Calculated properties

## RhGa3 (P4_2/mnm, tetragonal), r2SCAN structure
r2SCAN + Boltzmann transport with a constant mean free path results
remark: not checked against measurements
transverse orbital magnetoresistance Δρ/ρ (averaged over three axes, with field times mean free path at 100 T nm): 2.4 %
transverse orbital magnetoresistance Δρ/ρ (averaged over three axes, with field times mean free path at 1000 T nm): 89 %
longitudinal orbital magnetoresistance Δρ/ρ (averaged over three axes, with field times mean free path at 100 T nm): 0.84 %
longitudinal orbital magnetoresistance Δρ/ρ (averaged over three axes, with field times mean free path at 1000 T nm): 18 %

## BiPtSe (P2_13, cubic), r2SCAN structure
r2SCAN + Boltzmann transport with a constant mean free path results
remark: not checked against measurements
transverse orbital magnetoresistance Δρ/ρ (averaged over three axes, with field times mean free path at 100 T nm): 1.4 %
transverse orbital magnetoresistance Δρ/ρ (averaged over three axes, with field times mean free path at 1000 T nm): 50 %
longitudinal orbital magnetoresistance Δρ/ρ (averaged over three axes, with field times mean free path at 100 T nm): 0.70 %
longitudinal orbital magnetoresistance Δρ/ρ (averaged over three axes, with field times mean free path at 1000 T nm): 24 %

## Pd5ZnP (P4/mmm, tetragonal), r2SCAN structure
LAK + Boltzmann transport with a constant mean free path results
remark: not checked against measurements
transverse orbital magnetoresistance Δρ/ρ (averaged over three axes, with field times mean free path at 100 T nm): 1.1 %
transverse orbital magnetoresistance Δρ/ρ (averaged over three axes, with field times mean free path at 1000 T nm): 34 %
longitudinal orbital magnetoresistance Δρ/ρ (averaged over three axes, with field times mean free path at 100 T nm): 0.40 %
longitudinal orbital magnetoresistance Δρ/ρ (averaged over three axes, with field times mean free path at 1000 T nm): 10 %

## Zr5Sn3S (P6_3/mcm, hexagonal), r2SCAN structure
PBEsol + Boltzmann transport with a constant mean free path results
remark: not checked against measurements
transverse orbital magnetoresistance Δρ/ρ (averaged over three axes, with field times mean free path at 100 T nm): 2.6 %
transverse orbital magnetoresistance Δρ/ρ (averaged over three axes, with field times mean free path at 1000 T nm): 55 %
longitudinal orbital magnetoresistance Δρ/ρ (averaged over three axes, with field times mean free path at 100 T nm): 1.4 %
longitudinal orbital magnetoresistance Δρ/ρ (averaged over three axes, with field times mean free path at 1000 T nm): 25 %